* Zn2GeSiP4 (#82): r2SCAN, quasi-harmonic to first order r2SCAN-calculated average linear thermal expansivity at T = 300 K 5.8 ×10⁻⁶ K⁻¹, average linear thermal expansion coefficient from 300 to 1000 K calculated with r2SCAN 6.8 ×10⁻⁶ K⁻¹, average Grüneisen parameter at 300 K (r2SCAN) 0.84, thermal pressure coefficient αK_T at 300 K calculated with r²SCAN 1.52 MPa/K
* MgHgSi2As4 (I-4): r2SCAN, quasi-harmonic to first order r2SCAN-calculated average linear thermal expansivity at T = 300 K 6.0 ×10⁻⁶ K⁻¹, average linear thermal expansion coefficient from 300 to 1000 K calculated with r2SCAN 6.7 ×10⁻⁶ K⁻¹, average Grüneisen parameter at 300 K (r2SCAN) 0.75, thermal pressure coefficient αK_T at 300 K calculated with r²SCAN 1.18 MPa/K, coefficient of thermal expansion αa in the a direction at 300 K calculated with r2SCAN 8.9 ×10⁻⁶ K⁻¹, r2SCAN lattice thermal expansion coefficient (1/b)(db/dT) at 300 K 8.9 ×10⁻⁶ K⁻¹
* Cu2ZnSnSe2S2 (#42): r2SCAN, quasi-harmonic to first order r2SCAN-calculated average linear thermal expansivity at T = 300 K 9.7 ×10⁻⁶ K⁻¹, average linear thermal expansion coefficient from 300 to 1000 K calculated with r2SCAN 10.5 ×10⁻⁶ K⁻¹, average Grüneisen parameter at 300 K (r2SCAN) 1.11, thermal pressure coefficient αK_T at 300 K calculated with r²SCAN 2.00 MPa/K
* zinc-blende AlP (F-43m): r2SCAN, quasi-harmonic to first order r2SCAN-calculated average linear thermal expansivity at T = 300 K 3.5 ×10⁻⁶ K⁻¹, average linear thermal expansion coefficient from 300 to 1000 K calculated with r2SCAN 4.5 ×10⁻⁶ K⁻¹, average Grüneisen parameter at 300 K (r2SCAN) 0.56, thermal pressure coefficient αK_T at 300 K calculated with r²SCAN 0.93 MPa/K, coefficient of thermal expansion αa in the a direction at 300 K calculated with r2SCAN 3.5 ×10⁻⁶ K⁻¹, r2SCAN lattice thermal expansion coefficient (1/b)(db/dT) at 300 K 3.5 ×10⁻⁶ K⁻¹ [measured: linear thermal expansion coefficient = 4.5 10⁻⁶/K (300 K)]
* ordered GeTe0.875S0.125 (#160): r2SCAN+rVV10, quasi-harmonic to first order r2SCAN-calculated average linear thermal expansivity at T = 300 K 13.6 ×10⁻⁶ K⁻¹, average linear thermal expansion coefficient from 300 to 1000 K calculated with r2SCAN 13.7 ×10⁻⁶ K⁻¹, average Grüneisen parameter at 300 K (r2SCAN) 0.94, thermal pressure coefficient αK_T at 300 K calculated with r²SCAN 1.43 MPa/K
* YRuO4 (#14): r2SCAN, quasi-harmonic to first order r2SCAN-calculated average linear thermal expansivity at T = 300 K 5.9 ×10⁻⁶ K⁻¹, average linear thermal expansion coefficient from 300 to 1000 K calculated with r2SCAN 7.1 ×10⁻⁶ K⁻¹, average Grüneisen parameter at 300 K (r2SCAN) 1.08, thermal pressure coefficient αK_T at 300 K calculated with r²SCAN 2.86 MPa/K
* hexagonal Ni3In: r2SCAN, quasi-harmonic to first order r2SCAN-calculated average linear thermal expansivity at T = 300 K 12.8 ×10⁻⁶ K⁻¹, average linear thermal expansion coefficient from 300 to 1000 K calculated with r2SCAN 13.3 ×10⁻⁶ K⁻¹, average Grüneisen parameter at 300 K (r2SCAN) 1.98, thermal pressure coefficient αK_T at 300 K calculated with r²SCAN 6.20 MPa/K
* V2P (#62): r2SCAN, quasi-harmonic to first order r2SCAN-calculated average linear thermal expansivity at T = 300 K 8.3 ×10⁻⁶ K⁻¹, average linear thermal expansion coefficient from 300 to 1000 K calculated with r2SCAN 9.4 ×10⁻⁶ K⁻¹, average Grüneisen parameter at 300 K (r2SCAN) 1.85, thermal pressure coefficient αK_T at 300 K calculated with r²SCAN 5.33 MPa/K